First-principles data

Formula & Case & Method & Remark & Result \\
\hline
pristine Ru(0001) & reaction RuO4 → RuO3* + O* at a full inhibitor layer of isopropanol (bound by iPrOH → C3H7O* + ½ H2; 3.8 per nm²), less one molecule per cell,, lateral cell area 1.57 nm², under 10 Pa of gas & transition-state theory on optB88-vdW//r2SCAN+rVV10 & not checked against measurements; an unconfirmed saddle; its electronic state is in doubt; with estimated vibrations & log10 of the net rate per site in s⁻¹, ignoring competing reactions (150 °C) 4.3; log10 of the net rate per site in s⁻¹, ignoring competing reactions (250 °C) 4.2; log10 of the net rate per site in s⁻¹, ignoring competing reactions (350 °C) 4.2 \\
a-HfO₂ with a surface OH coverage of 6.7 per nm² & reaction O-[C4H12NSi]* + HfCp(NMe2)3 → O-Hf(C5H5)(NMe2)2* + [C4H12NSi]NMe2 (HfCp(NMe2)3 = (cyclopentadienyl)tris(dimethylamido)hafnium) at a full inhibitor layer of bis(dimethylamino)dimethylsilane (bound by SiMe2(NMe2)2 + H* → SiC4H12N* + C2H7N; 1.7 per nm²), lateral cell area 1.19 nm², under 10 Pa of gas & transition-state theory on r2SCAN+rVV10 & not checked against measurements; a higher saddle may lie on the way; an unconfirmed saddle; one patch of a glass that a learned potential made; other bonds change too; with estimated vibrations & log10 of the net rate per site in s⁻¹, ignoring competing reactions (150 °C) -22.9; log10 of the net rate per site in s⁻¹, ignoring competing reactions (250 °C) -19.9; log10 of the net rate per site in s⁻¹, ignoring competing reactions (350 °C) -17.8 \\
a-TiO₂ with a surface OH coverage of 4.1 per nm² & reaction O-H* + MoCl5 → O-MoCl4* + HCl at a full inhibitor layer of butanethiol (bound by BuSH + OH* → C4H9S* + H2O; 2.7 per nm²), lateral cell area 1.46 nm², under 10 Pa of gas & transition-state theory on HSE06-D3(BJ)//r2SCAN+rVV10 & not checked against measurements; a lower path may exist; an unconfirmed saddle; one patch of a glass that a learned potential made; other bonds change too; with estimated vibrations & log10 of the net rate per site in s⁻¹, ignoring competing reactions (250 °C) -5.0; log10 of the net rate per site in s⁻¹, ignoring competing reactions (400 °C) -2.4; log10 of the net rate per site in s⁻¹, ignoring competing reactions (550 °C) -2.2 \\
a-SiO₂ with a surface OH coverage of 4.1 per nm² & reaction O-H* + Ru(EtCp)2 → O-Ru(EtCp)* + EtCpH (Ru(EtCp)2 = bis(ethylcyclopentadienyl)ruthenium) at a full inhibitor layer of butyltrihydroxysilane (bound by Si(nBu)(OH)3 + H* → SiC4H11O2* + H2O; 2.8 per nm²), lateral cell area 1.45 nm², under 10 Pa of gas & transition-state theory on ωB97M-V//r2SCAN+rVV10 & not checked against measurements; from a constrained structure, not a true saddle; one patch of a glass that a learned potential made; the slab has a lower form; with estimated vibrations & log10 of the net rate per site in s⁻¹, ignoring competing reactions (150 °C) -30.6; log10 of the net rate per site in s⁻¹, ignoring competing reactions (250 °C) -25.4; log10 of the net rate per site in s⁻¹, ignoring competing reactions (350 °C) -21.8 \\
m-ZrO₂(1̄11) hydroxylated with 4.5 bridging OH nm⁻² & reaction O-H* + Hf(NMe2)4 → O-Hf(NMe2)3* + HNMe2 (Hf(NMe2)4 = tetrakis(dimethylamido)hafnium) at a full inhibitor layer of butylphosphonic acid (bound by BuPO3H2 + OH* → PC4H10O3* + H2O; 4.5 per nm²), less one molecule per cell,, lateral cell area 1.33 nm², under 10 Pa of gas & transition-state theory on HSE06-D3(BJ)//r2SCAN+rVV10 & not checked against measurements; a higher saddle may lie on the way; an unconfirmed saddle; the reference layer relaxed to a lower form; the separated products may be too high; with estimated vibrations & log10 of the net rate per site in s⁻¹, ignoring competing reactions (150 °C) -18.7; log10 of the net rate per site in s⁻¹, ignoring competing reactions (250 °C) -16.7; log10 of the net rate per site in s⁻¹, ignoring competing reactions (350 °C) -15.3 \\
a-Al₂O₃ with a surface OH coverage of 7.2 per nm² & reaction Mo(CO)6 → Mo(CO)5* + CO at a full inhibitor layer of 1-octanethiol (bound by OctSH + OH* → C8H17S* + H2O; 4.5 per nm²), lateral cell area 1.11 nm², under 10 Pa of gas & transition-state theory on ωB97M-V//r2SCAN+rVV10 & not checked against measurements; from a constrained structure, not a true saddle; one patch of a glass that a learned potential made; the final products' energy is unknown; the slab has a lower form; with estimated vibrations & log10 of the net rate per site in s⁻¹, ignoring competing reactions (150 °C) -50.6; log10 of the net rate per site in s⁻¹, ignoring competing reactions (250 °C) -41.0; log10 of the net rate per site in s⁻¹, ignoring competing reactions (350 °C) -34.4 \\
NH₂/NH-terminated amorphous Si₃N₄ (4.3 NH₂/nm², 4.3 NH/nm²) & reaction [C5H9O2]* + HfCp(NMe2)3 → NMe2* + [C5H9O2]Hf(C5H5)(NMe2)2 (HfCp(NMe2)3 = (cyclopentadienyl)tris(dimethylamido)hafnium) at a full inhibitor layer of pivalic acid (bound by tBuCOOH + NH2* → C5H9O2* + NH3; 3.4 per nm²), lateral cell area 1.16 nm², under 10 Pa of gas & transition-state theory on rev-vdW-DF2//r2SCAN+rVV10 & not checked against measurements; from a constrained structure, not a true saddle; its edge-sharing tetrahedra may be unusually reactive; one patch of a glass that a learned potential made; other bonds change too; the final products' energy is unknown; the slab has a lower form; with estimated vibrations & log10 of the net rate per site in s⁻¹, ignoring competing reactions (150 °C) -76.9; log10 of the net rate per site in s⁻¹, ignoring competing reactions (250 °C) -63.0; log10 of the net rate per site in s⁻¹, ignoring competing reactions (350 °C) -53.6 \\
bare C54-TiSi2(001) & reaction HfCl4 → HfCl3* + Cl* at a full inhibitor layer of acetic acid (bound by AcOH → C2H3O2* + H*; 3.2 per nm²), 1.57 nm² cell, gas at 10 Pa & transition-state theory on r2SCAN+rVV10 & not checked against measurements; from a constrained structure, not a true saddle; the product can fall back, so it assumes a further step that takes 1 s; the slab has a lower form; with estimated vibrations & log10 of the net rate per site in s⁻¹, ignoring competing reactions (150 °C) -2.9; log10 of the net rate per site in s⁻¹, ignoring competing reactions (250 °C) -2.4; log10 of the net rate per site in s⁻¹, ignoring competing reactions (350 °C) -2.9 \\
pristine W(110) & reaction SiH2(NEt2)2 → SiH(NEt2)2* + H* (SiH2(NEt2)2 = bis(diethylamino)silane) at a full inhibitor layer of (dimethylamino)trimethylsilane (bound by SiMe3(NMe2) → SiC5H14N* + ½ H2; 2.0 per nm²), lateral cell area 1.48 nm², under 10 Pa of gas & transition-state theory on r2SCAN+rVV10 & not checked against measurements; from a constrained structure, not a true saddle; the inhibitors move aside, over an unknown barrier; the top may be a constrained point on the way into the layer; with estimated vibrations & log10 of the net rate per site in s⁻¹, ignoring competing reactions (150 °C) -3.8; log10 of the net rate per site in s⁻¹, ignoring competing reactions (250 °C) -3.6; log10 of the net rate per site in s⁻¹, ignoring competing reactions (350 °C) -3.5 \\
AlN(0001), with NH2 on three in four of the top Al atoms and NH3 on the rest & reaction N-H* + HfCpCl3 → N-Hf(C5H5)Cl2* + HCl (HfCpCl3 = trichloro(cyclopentadienyl)hafnium), 1.00 nm² cell, gas at 10 Pa & transition-state theory on r2SCAN+rVV10 & this method missed its lab check on sticking probabilities; the adsorbed by-product has given its proton to another atom; the polar slab has an unscreened field & log10 of the net rate per site in s⁻¹, ignoring competing reactions (150 °C) -8.6; log10 of the net rate per site in s⁻¹, ignoring competing reactions (250 °C) -7.6; log10 of the net rate per site in s⁻¹, ignoring competing reactions (350 °C) -6.8; log10 of the net rate per site in s⁻¹, ignoring competing reactions (450 °C) -6.3 \\
pristine Cu(111) & reaction [C5HF6O2]* + Ru(tmm)(CO)3 → [C5HF6O2]Ru(tmm)(CO)2* + CO (Ru(tmm)(CO)3 = tricarbonyl(trimethylenemethane)ruthenium) at a full inhibitor layer of hexafluoroacetylacetone (enol) (bound by Hhfac → C5HO2F6* + ½ H2; 2.7 per nm²), lateral cell area 1.48 nm², under 10 Pa of gas & transition-state theory on rev-vdW-DF2//r2SCAN+rVV10 & not checked against measurements; an unconfirmed saddle; the separated products may be too high; with estimated vibrations & log10 of the net rate per site in s⁻¹, ignoring competing reactions (150 °C) -24.5; log10 of the net rate per site in s⁻¹, ignoring competing reactions (250 °C) -19.9; log10 of the net rate per site in s⁻¹, ignoring competing reactions (350 °C) -16.8 \\
bare TiN(100) & reaction [C6H5N]H* + MoF6 → [C6H5N]MoF5* + HF at a full inhibitor layer of aniline (bound by aniline → C6H6N* + ½ H2; 4.5 per nm²), less one molecule per cell,, 1.78 nm² cell, gas at 10 Pa & transition-state theory on optB88-vdW//r2SCAN+rVV10 & not checked against measurements; from a constrained structure, not a true saddle; the adsorbed precursor is ionized, so this holds only at about one per cell; the top may be a constrained point on the way into the layer; with estimated vibrations & log10 of the net rate per site in s⁻¹, ignoring competing reactions (250 °C) 4.2; log10 of the net rate per site in s⁻¹, ignoring competing reactions (400 °C) 4.1; log10 of the net rate per site in s⁻¹, ignoring competing reactions (550 °C) 4.1 \\